DFT results

Within B3LYP-D4/C-PCM, the first transition state in the aqueous cleavage of the Si-O bond of Si(OH)F2-OSiH3 (a cluster model of SiO2) by F⁻ (2 further explicit waters, etchant at 1 mol/L, associative path; at this point: Si-F forms) is found to have a Si–O distance to the leaving group of 1.606 Å, a modulus of the imaginary frequency ωi of 83 1/cm, a r(Si–F, forming) of 2.512 Å and an angle between the forming bond and the leaving-group bond of 80 degrees.

the second saddle point on the path by which water, aided by H3PO4, cleaves the Si–O bond of the SiO2 model compound Si(OH)3-OSi(OH)3 in aqueous solution (3 further explicit waters, etchant at 1 mol/L, associative path; at this point: H transfer) was studied in B3LYP-D4/C-PCM, where its Si–O distance to the leaving group equals 1.856 Å and its modulus of the imaginary frequency ωi equals 458 1/cm.

the intermediate in the aqueous cleavage of the Si-O bond of Si(OCH3)2(CH2OC(O)(CH2CH2CH3))-OCH3 by OH⁻ (3 further explicit waters, etchant at 1 mol/L, associative path; at this point: adduct) was studied in B3LYP-D4/C-PCM, where its Si–O distance to the leaving group equals 1.769 Å.

the second intermediate in the aqueous cleavage of the Si-O bond of Si(OSiH3)2Cl-OSiH3 (a cluster model of SiO2) by water (3 further explicit waters, in pure water, associative path; at this point: adduct) was studied in B3LYP-D4/C-PCM, where its Si–O distance to the leaving group equals 1.758 Å.

the sixth transition state in the aqueous cleavage of the Si-O bond of Si(NH2)2(OH)-OSiH3 (a cluster model of silicon oxynitride) by acid hydrolysis with H3O⁺ (3 further explicit waters, etchant at 1 mol/L, associative path; at this point: Si-O breaks) was studied in B3LYP-D4/C-PCM, where its Si–O distance to the leaving group equals 2.391 Å and its modulus of the imaginary frequency ωi equals 81 1/cm.

Within ωB97X-D3(BJ), the transition state of the gas-phase ligand exchange Ir(acac)(cod) + SiH2Cl2 → Ir(cod)Cl + SiH2ClOC(CH3)(CHC(CH3)(O)) (singlet path; acac: acetylacetonate, cod: 1,5-cyclooctadiene) is found to have a length of the developing silicon–oxygen bond of 1.80 Å and a Mayer bond order of the forming Si-O bond of 0.68.

Within B3LYP-D4/C-PCM, the first intermediate in the aqueous cleavage of the Si-O bond of Si(OH)-O at a corner of the prism Si6O9, on the edge between its two triangles, whose other corners bear H (a cluster model of SiO2) by water (3 further explicit waters, in pure water, associative path; at this point: adduct) is found to have a Si–O distance to the leaving group of 1.666 Å.

Within B3LYP-D4/C-PCM, the fourth transition state in the aqueous cleavage of the Si-O bond of Si(CH2Cl)(OH)2-OSiH3 (a cluster model of a low-k film or a silane's monolayer) by HF with H3O⁺ (3 further explicit waters, etchant at 1 mol/L, its parts already together, associative path; at this point: Si-O breaks) (remark: the vibrations don't confirm a saddle) is found to have a Si–O distance to the leaving group of 2.547 Å and a modulus of the imaginary frequency ωi of 10 1/cm.

Within B3LYP-D4/C-PCM, the fourth intermediate in the aqueous cleavage of the Si-O bond of SiF3-OB(OH)3⁻ (a cluster model of borosilicate glass) by H3PO4 (3 further explicit waters, etchant at 1 mol/L, associative path; at this point: adduct) is found to have a Si–O distance to the leaving group of 1.930 Å.

Within B3LYP-D4/C-PCM, the second intermediate in the aqueous cleavage of the Si-O bond of SiF-O at a corner of the cage Si4O6, whose other corners bear H (a cluster model of SiO2) by H3PO4 (3 further explicit waters, etchant at 1 mol/L, associative path; at this point: adduct) is found to have a Si–O distance to the leaving group of 1.762 Å.

Within B3LYP-D4/C-PCM, the fourth transition state in the aqueous cleavage of the Si-O bond of Si(OSiH3)F2-OSiH3 (a cluster model of SiO2) by water (helped by H2PO4⁻) (3 further explicit waters, etchant at 1 mol/L, associative path; at this point: Si-O breaks) is found to have a Si–O distance to the leaving group of 2.269 Å and a modulus of the imaginary frequency ωi of 160 1/cm.

Within B3LYP-D4/C-PCM, the first intermediate in the aqueous cleavage of the Si-O bond of Si(OH)2F-OSi(OH)3 (a cluster model of SiO2) by two HF (3 further explicit waters, etchant at 1 mol/L, its parts already together, associative path; at this point: adduct) is found to have a Si–O distance to the leaving group of 1.669 Å.

Within B3LYP-D4/C-PCM, the third transition state in the aqueous cleavage of the Si-O bond of Si(CH2NH2)(OH)2-OSiH3 (a cluster model of a low-k film or a silane's monolayer) by HF with H3O⁺ (3 further explicit waters, etchant at 1 mol/L, its parts already together, associative path; at this point: Si-O breaks) is found to have a Si–O distance to the leaving group of 2.261 Å and a modulus of the imaginary frequency ωi of 129 1/cm.

the second intermediate in the aqueous cleavage of the Si-O bond of Si(OH)2F-OSiH3 (a cluster model of SiO2) by water (helped by H3PO4) (3 further explicit waters, etchant at 1 mol/L, associative path; at this point: adduct) was studied in B3LYP-D4/C-PCM, where its Si–O distance to the leaving group equals 1.758 Å.

the second intermediate in the aqueous cleavage of the Si-O bond of Si(OH)3-OAl(OH)2(H2O) (a cluster model of a silicate of Al) by HF2⁻ (3 further explicit waters, etchant at 1 mol/L, associative path; at this point: adduct) was studied in B3LYP-D4/C-PCM, where its Si–O distance to the leaving group equals 1.837 Å, its length of the new Si-F bond equals 1.725 Å and its entering group–reaction centre–leaving group bond angle equals 177 degrees.

Within B3LYP-D4/C-PCM, the third intermediate in the aqueous cleavage of the Si-O bond of Si(OSiH3)F2-OSiH3 (a cluster model of SiO2) by water (3 further explicit waters, in pure water, associative path; at this point: adduct) is found to have a Si–O distance to the leaving group of 1.864 Å.